Computed values

Formula  Space group  Functional  Remark  Computed electronic band gap [eV]
rhombohedral Hf$_{3}$B$_{2}$N$_{2}$  R$\bar{3}$m, rhombohedral  DFT-r2SCAN  -  0.00
cubic LiMg$_{2}$Cd  Fm$\bar{3}$m, cubic  DFT-r2SCAN  -  0.00
triclinic ZnP$_{3}$S$_{3}$  P$\bar{1}$, triclinic  DFT-HSE06  -  1.64
Zn3Al2Sb2Te3  P1  r2SCAN+rVV10  -  1.76
Ba2AsBr  R-3m  DD-r2SCANH with spin-orbit coupling  -  2.23
HoTa4C5  I4/m  DFT-r2SCAN  4f levels left out  0.00
monoclinic Na$_{3}$AsO$_{2}$S$_{2}$  Cm, monoclinic  DFT-HSE06  -  4.18
orthorhombic RbCa$_{2}$ScO$_{4}$  Cmmm, orthorhombic  DFT-HSE06  -  4.65
triclinic Na$_{2}$(NO$_{3}$)(OH)  P1, triclinic  DFT-HSE06  -  4.05
BaPd2P2  P4/mmm  r2SCAN+rVV10  -  0.00
rhombohedral YCdSn$_{3}$P$_{5}$  R3m, rhombohedral  DFT-r2SCAN  -  0.00
orthorhombic BaZnF$_{4}$ (barium zinc fluoride)  Cmc2$_{1}$, orthorhombic  DD-r2SCANH with spin-orbit coupling  -  10.30
hexagonal ScF$_{3}$ (scandium(III) fluoride)  P6/mmm, hexagonal  DFT-HSE06  -  8.80
tetragonal KNa$_{2}$Ag$_{2}$Cl$_{5}$  I4/mmm, tetragonal  DFT-r2SCAN  -  2.38
monoclinic Bi$_{2}$InS$_{4}$Cl  C2/m, monoclinic  optB86b-vdW  -  1.48
orthorhombic RbVTeO$_{6}$  Ima2, orthorhombic  DD-r2SCANH with spin-orbit coupling  -  4.27